Calculated properties

crystal, symmetry, system, method, result, expt.
wurtzite beryllia, -, at 5 GPa, PBEsol on HSE06 bands + SOC, "mean mobility of electrons over crystal directions at 300 K 425.0 cm²/(V s); basal-plane electron mobility at 300 K 432.3 cm²/(V s); μn (∥ c, T = 300 K) 410.5 cm²/(V s)", -
zinc-blende aluminum arsenide, -, +1% uniaxial strain along [001], PBEsol on HSE06 bands + SOC, "mean mobility of electrons over crystal directions at 300 K 475.7 cm²/(V s); electron mobility parallel to the applied stress at 300 K 604.0 cm²/(V s); μn (⊥ stress, avg., 300 K) 411.6 cm²/(V s); hole mobility μh at 300 K (averaged over directions) 208.5 cm²/(V s); longitudinal hole mobility μh (along the stress, T = 300 K) 180.1 cm²/(V s); mean transverse hole mobility μh (⊥ loading axis, T = 300 K) 222.7 cm²/(V s)", "unstrained AlAs (F-43m): hole mobility 100 cm²/(V s) (300 K); unstrained AlAs (cubic, F-43m): electron mobility 180 cm²/(V s) (300 K)"
B3 aluminium phosphide, -, at 4.5 GPa, PBEsol on HSE06 bands + SOC, mean mobility of electrons over crystal directions at 300 K 597.1 cm²/(V s); hole mobility μh at 300 K (averaged over directions) 100.7 cm²/(V s), "AlP (zincblende, F-43m) at ambient pressure: electron mobility 80 cm²/(V s) (300 K, high purity)"
rock-salt calcium selenide, #225, +2.25% uniaxial strain along [001], PBEsol on HSE06 bands + SOC, "mean mobility of electrons over crystal directions at 300 K 67.11 cm²/(V s); electron mobility parallel to the applied stress at 300 K 68.16 cm²/(V s); μn (⊥ stress, avg., 300 K) 66.59 cm²/(V s); hole mobility μh at 300 K (averaged over directions) 40.03 cm²/(V s); longitudinal hole mobility μh (along the stress, T = 300 K) 35.63 cm²/(V s); mean transverse hole mobility μh (⊥ loading axis, T = 300 K) 42.23 cm²/(V s)", -